Simulation summary

We ran HSE06 on r2SCAN+rVV10 geometries on the antipolar Pbca phase of Hf$_{0.5}$Zr$_{0.5}$O$_2$ (clamped to the polar phase's (111) plane at +3% biaxial strain, in its own lowest orientation, one quasi-random Hf16Zr16O64 cell) (remark: not checked against measurements) and found that its ΔE vs. polar Pca21 film is 10.7 meV per formula unit.
We ran PBEsol on vacancy-compensated Sc-doped HfO$_2$ in the antipolar Pbca structure, 6.25% Sc on cation sites, 1.56% V_O on O sites (clamped to the polar phase's (001) plane at -3% biaxial strain, in its own lowest orientation, one quasi-random Hf30Sc2O63 cell) (remark: not checked against measurements) and found that its ΔE vs. polar Pca21 film is -85.0 meV per formula unit.
When tetragonal (P42/nmc) Hf0.5Zr0.5O2 with Mg on 3.12% of the cation sites and compensating vacancies on 1.56% of the O sites (clamped to the polar phase's (111) plane at 0% biaxial strain, in its own lowest orientation, one quasi-random Zr16Hf15MgO63 cell) is calculated with HSE06 on r2SCAN+rVV10 geometries (remark: the same calculation in r2SCAN+rVV10 missed its lab check), the ΔE vs. polar Pca21 film is 39.8 meV per formula unit.
When Ba-doped polar orthorhombic HfO$_2$ (Pca2₁) with Ba on 3.12% of cation sites and charge-compensating vacancies on 1.56% of O sites (clamped to the polar phase's (111) plane at -1% biaxial strain, in its own lowest orientation, one quasi-random Hf31BaO63 cell) is calculated with LDA (remark: not checked against measurements), the ΔE vs. polar Pca21 film is 0.0 meV per formula unit.
We ran r2SCAN+rVV10 on polar orthorhombic (Pca21) ZrO$_2$ with Si on 6.25% of the cation sites (clamped to the polar phase's (111) plane at -1% biaxial strain, in its own lowest orientation, one quasi-random Zr30Si2O64 cell) (remark: not checked against measurements) and found that its ΔE vs. polar Pca21 film is 0.0 meV per formula unit.
We ran HSE06 on r2SCAN+rVV10 geometries on antipolar orthorhombic (Pbca) HfO$_2$ doped with 6.25 cat.% Si (clamped to the polar phase's (111) plane at 0% biaxial strain, in its own lowest orientation, one quasi-random Hf30Si2O64 cell) (remark: not checked against measurements) and found that its ΔE vs. polar Pca21 film is 25.2 meV per formula unit.
We ran r2SCAN+rVV10 on Ti-doped monoclinic ZrO$_2$ (P21/c) with 6.25% of cation sites substituted (clamped to the polar phase's (001) plane at -1% biaxial strain, in its own lowest orientation, one quasi-random Zr30Ti2O64 cell) (remark: not checked against measurements) and found that its ΔE vs. polar Pca21 film is -31.2 meV per formula unit.
When vacancy-compensated Ca-doped HfO$_2$ in the antipolar Pbca structure, 3.12% Ca on cation sites, 1.56% V_O on O sites (clamped to the polar phase's (111) plane at +2% biaxial strain, in its own lowest orientation, one quasi-random Hf31CaO63 cell) is calculated with HSE06 on r2SCAN+rVV10 geometries (remark: not checked against measurements), the ΔE vs. polar Pca21 film is -4.0 meV per formula unit.
We ran r2SCAN+rVV10 on vacancy-compensated Mg-doped HfO$_2$ in the antipolar Pbca structure, 3.12% Mg on cation sites, 1.56% V_O on O sites (clamped to the polar phase's (111) plane at +2% biaxial strain, in its own lowest orientation, one quasi-random Hf31MgO63 cell) (remark: not checked against measurements) and found that its ΔE vs. polar Pca21 film is -3.9 meV per formula unit.
We ran PBEsol on vacancy-compensated Al-doped Hf$_{0.5}$Zr$_{0.5}$O$_2$ in the antipolar Pbca structure, 6.25% Al on cation sites, 1.56% V_O on O sites (clamped to the polar phase's (111) plane at 0% biaxial strain, in its own lowest orientation, one quasi-random Hf15Zr15Al2O63 cell) (remark: not checked against measurements) and found that its ΔE vs. polar Pca21 film is -0.5 meV per formula unit.
We ran r2SCAN on Sr-doped m-HfO$_2$ (P21/c), 3.12 cat% Sr, with 1.56% compensating O vacancies (clamped to the polar phase's (001) plane at -1% biaxial strain, in its own lowest orientation, one quasi-random Hf31SrO63 cell) (remark: not checked against measurements) and found that its ΔE vs. polar Pca21 film is -37.5 meV per formula unit.
We ran PBEsol on Ca-doped polar orthorhombic ZrO$_2$ (Pca2₁) with Ca on 3.12% of cation sites and charge-compensating vacancies on 1.56% of O sites (clamped to the polar phase's (001) plane at 0% biaxial strain, in its own lowest orientation, one quasi-random Zr31CaO63 cell) (remark: not checked against measurements) and found that its ΔE vs. polar Pca21 film is 0.0 meV per formula unit.
We ran PBEsol on polar orthorhombic (Pca21) Hf$_{0.5}$Zr$_{0.5}$O$_2$ with Ge on 6.25% of the cation sites (clamped to the polar phase's (111) plane at -1% biaxial strain, in its own lowest orientation, one quasi-random Hf15Zr15Ge2O64 cell) (remark: not checked against measurements) and found that its ΔE vs. polar Pca21 film is 0.0 meV per formula unit.
We ran PBEsol on Y-doped polar orthorhombic Hf$_{0.5}$Zr$_{0.5}$O$_2$ (Pca2₁) with Y on 6.25% of cation sites and charge-compensating vacancies on 1.56% of O sites (clamped to the polar phase's (111) plane at +3% biaxial strain, in its own lowest orientation, one quasi-random Hf15Zr15Y2O63 cell) (remark: not checked against measurements) and found that its ΔE vs. polar Pca21 film is 0.0 meV per formula unit.
When tetragonal (P42/nmc) ZrO2 with Gd on 6.25% of the cation sites and compensating vacancies on 1.56% of the O sites (clamped to the polar phase's (001) plane at -3% biaxial strain, in its own lowest orientation, one quasi-random Zr30Gd2O63 cell) is calculated with HSE06 on r2SCAN+rVV10 geometries (remark: the same calculation in r2SCAN+rVV10 missed its lab check), the ΔE vs. polar Pca21 film is -29.7 meV per formula unit.
We ran r2SCAN on tetragonal P42/nmc ZrO$_2$ with Mg substituting 3.12% of the cation sites and charge-compensating vacancies on 1.56% of the O sites (clamped to the polar phase's (001) plane at -2% biaxial strain, in its own lowest orientation, one quasi-random Zr31MgO63 cell) (remark: the same calculation in r2SCAN+rVV10 missed its lab check) and found that its ΔE vs. polar Pca21 film is 13.1 meV per formula unit.
When Si-doped monoclinic Hf$_{0.5}$Zr$_{0.5}$O$_2$ (P21/c) with 6.25% of cation sites substituted (clamped to the polar phase's (001) plane at -3% biaxial strain, in its own lowest orientation, one quasi-random Hf15Zr15Si2O64 cell) is calculated with HSE06 on r2SCAN+rVV10 geometries (remark: not checked against measurements; the monoclinic phase is strongly distorted), the ΔE vs. polar Pca21 film is -60.4 meV per formula unit.
We ran r2SCAN+rVV10 on Y-doped m-ZrO$_2$ (P21/c), 6.25 cat% Y, with 1.56% compensating O vacancies (clamped to the polar phase's (111) plane at +2% biaxial strain, in its own lowest orientation, one quasi-random Zr30Y2O63 cell) (remark: not checked against measurements) and found that its ΔE vs. polar Pca21 film is 0.4 meV per formula unit.
We ran PBEsol on antipolar orthorhombic (Pbca) HfO2 (clamped to the polar phase's (111) plane at 0% biaxial strain, in its own lowest orientation) (remark: not checked against measurements) and found that its ΔE vs. polar Pca21 film is -16.1 meV per formula unit.
When Sc-doped polar orthorhombic ZrO$_2$ (Pca2₁) with Sc on 6.25% of cation sites and charge-compensating vacancies on 1.56% of O sites (clamped to the polar phase's (111) plane at -2% biaxial strain, in its own lowest orientation, one quasi-random Zr30Sc2O63 cell) is calculated with r2SCAN+rVV10 (remark: not checked against measurements), the ΔE vs. polar Pca21 film is -1.1 meV per formula unit.
We ran HSE06 on r2SCAN+rVV10 geometries on non-polar orthorhombic (Pbcn) Hf0.5Zr0.5O2 with Ce on 6.25% of the cation sites (clamped to the polar phase's (001) plane at 0% biaxial strain, in its own lowest orientation, one quasi-random Hf15Zr15Ce2O64 cell) (remark: not checked against measurements) and found that its ΔE vs. polar Pca21 film is 34.9 meV per formula unit.
When Gd-doped m-Hf$_{0.5}$Zr$_{0.5}$O$_2$ (P21/c), 6.25 cat% Gd, with 1.56% compensating O vacancies (clamped to the polar phase's (001) plane at +3% biaxial strain, in its own lowest orientation, one quasi-random Hf15Zr15Gd2O63 cell) is calculated with r2SCAN+rVV10 (remark: not checked against measurements), the ΔE vs. polar Pca21 film is -89.0 meV per formula unit.
When Ga-doped polar orthorhombic Hf$_{0.5}$Zr$_{0.5}$O$_2$ (Pca2₁) with Ga on 6.25% of cation sites and charge-compensating vacancies on 1.56% of O sites (clamped to the polar phase's (001) plane at +2% biaxial strain, in its own lowest orientation, one quasi-random Hf15Zr15Ga2O63 cell) is calculated with LDA (remark: not checked against measurements), the ΔE vs. polar Pca21 film is -11.7 meV per formula unit.
When Sr-doped polar orthorhombic ZrO$_2$ (Pca2₁) with Sr on 3.12% of cation sites and charge-compensating vacancies on 1.56% of O sites (clamped to the polar phase's (111) plane at 0% biaxial strain, in its own lowest orientation, one quasi-random Zr31SrO63 cell) is calculated with r2SCAN (remark: not checked against measurements), the ΔE vs. polar Pca21 film is 0.0 meV per formula unit.
When Ti-doped monoclinic Hf$_{0.5}$Zr$_{0.5}$O$_2$ (P21/c) with 6.25% of cation sites substituted (clamped to the polar phase's (111) plane at -1% biaxial strain, in its own lowest orientation, one quasi-random Hf15Zr15Ti2O64 cell) is calculated with r2SCAN (remark: not checked against measurements; the monoclinic phase is strongly distorted), the ΔE vs. polar Pca21 film is -4.4 meV per formula unit.
We ran HSE06 on r2SCAN+rVV10 geometries on antipolar orthorhombic (Pbca) Hf0.5Zr0.5O2 with La on 6.25% of the cation sites and compensating vacancies on 1.56% of the O sites (clamped to the polar phase's (111) plane at +1% biaxial strain, in its own lowest orientation, one quasi-random Hf15Zr15La2O63 cell) (remark: not checked against measurements) and found that its ΔE vs. polar Pca21 film is -3.7 meV per formula unit.
We ran LDA on Al-doped m-HfO$_2$ (P21/c), 6.25 cat% Al, with 1.56% compensating O vacancies (clamped to the polar phase's (001) plane at +1% biaxial strain, in its own lowest orientation, one quasi-random Hf30Al2O63 cell) (remark: not checked against measurements) and found that its ΔE vs. polar Pca21 film is -43.6 meV per formula unit.
When antipolar orthorhombic Pbca ZrO$_2$ with cation fractions of 6.25% yttrium and 6.25% tantalum (clamped to the polar phase's (001) plane at 0% biaxial strain, in its own lowest orientation, one quasi-random Zr28Y2Ta2O64 cell) is calculated with LDA (remark: not checked against measurements), the ΔE vs. polar Pca21 film is -13.2 meV per formula unit.
When tetragonal (P42/nmc) HfO2 with Ti on 6.25% of the cation sites (clamped to the polar phase's (111) plane at 0% biaxial strain, in its own lowest orientation, one quasi-random Hf30Ti2O64 cell) is calculated with r2SCAN (remark: the same calculation in r2SCAN+rVV10 missed its lab check), the ΔE vs. polar Pca21 film is 53.4 meV per formula unit.
We ran r2SCAN on Ba-doped polar orthorhombic ZrO$_2$ (Pca2₁) with Ba on 3.12% of cation sites and charge-compensating vacancies on 1.56% of O sites (clamped to the polar phase's (111) plane at -2% biaxial strain, in its own lowest orientation, one quasi-random Zr31BaO63 cell) (remark: not checked against measurements) and found that its ΔE vs. polar Pca21 film is 0.0 meV per formula unit.
When Ca-doped polar orthorhombic Hf$_{0.5}$Zr$_{0.5}$O$_2$ (Pca2₁) with Ca on 3.12% of cation sites and charge-compensating vacancies on 1.56% of O sites (clamped to the polar phase's (001) plane at -3% biaxial strain, in its own lowest orientation, one quasi-random Zr16Hf15CaO63 cell) is calculated with HSE06 on r2SCAN+rVV10 geometries (remark: not checked against measurements), the ΔE vs. polar Pca21 film is -63.9 meV per formula unit.
When Sc-doped m-Hf$_{0.5}$Zr$_{0.5}$O$_2$ (P21/c), 6.25 cat% Sc, with 1.56% compensating O vacancies (clamped to the polar phase's (001) plane at -3% biaxial strain, in its own lowest orientation, one quasi-random Hf15Zr15Sc2O63 cell) is calculated with r2SCAN (remark: not checked against measurements), the ΔE vs. polar Pca21 film is -44.2 meV per formula unit.